| formula | case | method | remark | thermodynamic threshold (T = 0 K) [eV] |
|---|---|---|---|---|
| gas-phase dissociative electron attachment e⁻ + GeH2MeCl → GeH2Cl + CH3⁻ | - | B2GP-PLYP-D3(BJ)//ωB97X-D3(BJ) | not checked against measurements | 3.40 |
| dissociative ionization of gaseous ZrCl2(NH2)2 to ZrCl2(NH2)⁺ + NH2 + 2e⁻ by electron impact | - | PBE0-D3(BJ)//ωB97X-D3(BJ) | not checked against measurements | 11.23 |
| appearance of Br⁺ from gaseous CH2Br2 under electron impact (co-products: CH2Br + 2 e⁻) | - | r2SCAN-D4//ωB97X-D3(BJ) | - | 14.43 |
| gas-phase dissociative ionization e⁻ + RhCp(CO)2 → RhCp(CO)⁺ + CO + 2 e⁻ | - | r2SCAN-D4//ωB97X-D3(BJ) | not checked against measurements | 9.43 |
| the gas-phase dissociative ionization e⁻ + BF3(OMe2) → BF2(OMe2) + F⁺ + 2 e⁻ | - | PBE0-D3(BJ)//ωB97X-D3(BJ) | not checked against measurements | 24.62 |
| gas-phase dissociative electron attachment e⁻ + ReMe4 → ReMe3 + CH3⁻ | - | ωB97M-V//ωB97X-D3(BJ) | not checked against measurements | 2.66 |
| gas-phase ion-pair formation e⁻ + TiCpH3 → TiCpH2⁺ (rearranged) + H⁻ + e⁻ | - | r2SCAN-D4//ωB97X-D3(BJ) | not checked against measurements | 8.13 |
| gas-phase dissociative ionization e⁻ + WPhF5 → WF5⁺ + Ph + 2 e⁻ | - | r2SCAN-D4//ωB97X-D3(BJ) | not checked against measurements | 11.34 |
| reaction GaF(OH)2(g) + e⁻ → GaF(OH)⁻(g) + OH(g) | - | CCSD(T)//ωB97X-D3(BJ) | not checked against measurements | 1.90 |
| the gas-phase dissociative electron attachment e⁻ + Nb(NtBu)(NEt2) → Nb(NEt2) + NtBu⁻ | - | ωB97M-V//ωB97X-D3(BJ) | not checked against measurements; a ground state's spin is unsure | 4.78 |
| gas-phase dissociative electron attachment e⁻ + MoCpCl(CO)2 → MoCp(CO)2 + Cl⁻ | - | ωB97M-V//ωB97X-D3(BJ) | not checked against measurements; a ground state's spin is unsure | 0.37 |
| gas-phase DEA reaction SbCl2(NCO) + e⁻ → SbCl(NCO)⁻ + Cl | - | ωB97M-V//ωB97X-D3(BJ) | not checked against measurements | 1.40 |
| the gas-phase dissociative electron attachment e⁻ + YH(vinyl)2 → Y(vinyl)2⁻ + H | - | B2GP-PLYP-D3(BJ)//ωB97X-D3(BJ) | not checked against measurements | 2.32 |
| gas-phase dissociative ionization e⁻ + InMe(NiPr2) → In(NiPr2) + CH3⁺ + 2 e⁻ | - | ωB97M-V//ωB97X-D3(BJ) | not checked against measurements | 10.51 |
| gas-phase dissociative ionization e⁻ + MoCl5(NHtBu) → MoCl4(NHtBu) + Cl⁺ + 2 e⁻ | - | B2GP-PLYP-D3(BJ)//ωB97X-D3(BJ) | not checked against measurements; the neutral has a lower form | 14.50 |
| Br⁻ + GeF2⁺ ion-pair channel of gas-phase GeF2Br under electron impact | - | r2SCAN-D4//ωB97X-D3(BJ) | not checked against measurements | 9.40 |
| gas-phase ion-pair formation e⁻ + Al(C5Me5) → Al⁺ + C5Me5⁻ + e⁻ | - | ωB97M-V//ωB97X-D3(BJ) | not checked against measurements | 8.29 |
| the gas-phase ion-pair formation e⁻ + Al(SiH3)Cl2 → Al(SiH3)Cl⁺ + Cl⁻ + e⁻ | - | r2SCAN-D4//ωB97X-D3(BJ) | not checked against measurements | 8.29 |
| gas-phase dissociative ionization e⁻ + GeH2(OMe) → GeH2 + OCH3⁺ (rearranged) + 2 e⁻ | - | PBE0-D3(BJ)//ωB97X-D3(BJ) | not checked against measurements | 9.94 |
| the gas-phase dissociative ionization e⁻ + Ru(chd)(CO) → Ru(CO)⁺ + chd + 2 e⁻ | chd: 1,3-cyclohexadiene | PBE0-D3(BJ)//ωB97X-D3(BJ) | not checked against measurements | 10.18 |
| dissociative attachment process e + TiF3(OH) → F⁻ + TiF2(OH) in the gas phase | - | PBE0-D3(BJ)//ωB97X-D3(BJ) | not checked against measurements | 2.39 |
| electron-induced heterolytic dissociation FeF(CO)4 → FeF(CO)3⁻ + CO⁺ in the gas phase | - | PBE0-D3(BJ)//ωB97X-D3(BJ) | not checked against measurements; the double hybrid and the other functionals disagree | 12.31 |
| gas-phase dissociative ionization e⁻ + InMe2(NH2) → InMe(NH2)⁺ + CH3 + 2 e⁻ | - | ωB97M-V//ωB97X-D3(BJ) | not checked against measurements | 8.98 |
| the gas-phase dissociative electron attachment e⁻ + GaH2(OSiMe3) → GaH(OSiMe3) + H⁻ | - | PBE0-D3(BJ)//ωB97X-D3(BJ) | not checked against measurements | 2.60 |
| gas-phase dissociative electron attachment e⁻ + ZrCp(NMe2)3 → Zr(NMe2)3 + Cp⁻ | - | B2GP-PLYP-D3(BJ)//ωB97X-D3(BJ) | not checked against measurements | 2.48 |
| the gas-phase ion-pair formation e⁻ + NiCl2(OH2) → NiCl(OH2)⁺ + Cl⁻ + e⁻ | - | B2GP-PLYP-D3(BJ)//ωB97X-D3(BJ) | not checked against measurements | 7.86 |
| O⁻ + AsO(OH)⁺ ion-pair channel of gas-phase AsO2(OH) under electron impact | - | B2GP-PLYP-D3(BJ)//ωB97X-D3(BJ) | not checked against measurements | 12.10 |
| gas-phase dissociative ionization e⁻ + BH3(NHMe2) → BH2(NHMe2)⁺ + H + 2 e⁻ | - | CCSD(T)//ωB97X-D3(BJ) | not checked against measurements | 9.58 |
| the gas-phase dissociative ionization e⁻ + AlMe(SH) → Al(SH) + CH3⁺ + 2 e⁻ | - | B2GP-PLYP-D3(BJ)//ωB97X-D3(BJ) | not checked against measurements | 11.46 |
| dissociative attachment process e + CHBr2 → Br⁻ + CHBr in the gas phase | - | ωB97M-V//ωB97X-D3(BJ) | not checked against measurements; a ground state's spin is unsure | -0.33 |
| gas-phase C2H4⁺ formation via e⁻ + Mo(C2H4)(CO)3 → Mo(CO)3 + C2H4⁺ + 2e⁻ | - | B2GP-PLYP-D3(BJ)//ωB97X-D3(BJ) | not checked against measurements | 11.62 |
| gas-phase dissociative ionization e⁻ + SnMe2(iPr) → SnMe(iPr)⁺ + CH3 + 2 e⁻ | - | PBE0-D3(BJ)//ωB97X-D3(BJ) | not checked against measurements | 8.91 |